DFT results

the Si(001)/Mg₂Au interface was studied in r2SCAN with HSE06 band edges (remark: this method failed its lab check), where its electron injection barrier equals 0.43 eV and its hole injection barrier equals 0.69 eV.

the InGaAs₂(001)/RhO₂ interface was studied in r2SCAN with HSE06 band edges (remark: this method failed its lab check), where its electron injection barrier equals 0.49 eV and its hole injection barrier equals 0.02 eV.

Within r2SCAN with HSE06 band edges, the 4H-SiC(0001)/Au₂Pb interface (remark: this method failed its lab check) is found to have an electron injection barrier of 1.63 eV and a hole injection barrier of 1.51 eV.

a film of CoAl(110) on KCl(110) was studied in r2SCAN+rVV10 with HSE06 band edges, where its electron injection barrier equals 2.82 eV.

Pd5In3 on Cd2SeTe(110) was studied in r2SCAN with HSE06 band edges (remark: this method failed its lab check), where its electron injection barrier equals -0.02 eV and its hole injection barrier equals 1.12 eV.

Within r2SCAN with HSE06 band edges, the 4H-SiC(0001)/ZrOs₂ interface (remark: this method failed its lab check) is found to have an electron injection barrier of 1.06 eV and a hole injection barrier of 2.08 eV.

Within r2SCAN+rVV10 with HSE06 band edges, orthorhombic TiSi(001)/cubic RbAu(110) (remark: this method failed a lab check: a barrier's change between two metals on one substrate) is found to have an electron injection barrier of -0.29 eV and a hole injection barrier of 0.47 eV.

fcc Pt(100)/monoclinic ZnAs₂(100) was studied in r2SCAN+rVV10 with HSE06 band edges (remark: this method failed a lab check: a barrier's change between two metals on one substrate), where its electron injection barrier equals 0.61 eV and its hole injection barrier equals 0.27 eV.

NbGe2 on InAlAs2(110) was studied in r2SCAN with HSE06 band edges (remark: this method failed a lab check: a barrier's change between two contacts on one III–V crystal; this method failed a lab check: a barrier's change between two nitrides or other such compounds on Si or Ge), where its electron injection barrier equals 0.48 eV and its hole injection barrier equals 0.88 eV.

rhombohedral MoB₂(101̄4)/rhombohedral KPrTe₂(0001) was studied in r2SCAN+rVV10 with HSE06 band edges (remark: this method failed a lab check: a barrier's change between two metals on one substrate; 4f levels left out), where its electron injection barrier equals 1.66 eV and its hole injection barrier equals -0.06 eV.

Within r2SCAN with HSE06 band edges, the O-terminated diamond(110)/Hf₄CuSi₄ interface (remark: this method failed its lab check) is found to have an electron injection barrier of 2.57 eV and a hole injection barrier of 2.73 eV.

Within r2SCAN+rVV10 with HSE06 band edges, orthorhombic CoB(210)/tetragonal CuInS₂(110) (remark: this method failed a lab check: a barrier's change between two metals on one substrate) is found to have an electron injection barrier of 0.29 eV and a hole injection barrier of 0.90 eV.